Calculated properties

harmonic transition-state theory on optB88-vdW//rev-vdW-DF2 run on surface reaction Ti(CH3)Cl3* + SiI3* ⟶ Ti(CH3)Cl2* + SiClI3* on the Si/Ti-terminated Ti5Si3(0001) slab (remark: the same calculation in rev-vdW-DF2 missed its lab check on barriers; the program warned about an electronic state; an adsorbed state has a lower form, perhaps behind a barrier; a pose with a barely broken bond is lower; only an estimate, as no saddle converged) finished: log10 of the site-normalized backward rate constant in s⁻¹ at unit coverages, 300 °C = 10.5
harmonic transition-state theory on RPBE//rev-vdW-DF2 run on the reaction Si2H6* + Cl* → SiH3SiH2* + HCl* on Si-terminated NbSi2(10-12) precovered with 9.1 Cl per nm², 1.53 nm² cell (remark: the surface itself rearranges; the layer rearranges into a lower form than its reference; the layer rearranges into a higher form than its reference, and a lower one may exist; an adsorbed state may be short-lived; the layer has a lower arrangement that the search missed; the barrier may be too high, as the path starts above the reactants' lowest state; the search may have missed a lower arrangement of the layer; may include a further rebuilding of the surface) finished: log10 of the site-normalized backward rate constant in s⁻¹ at unit coverages, 300 °C = 0.8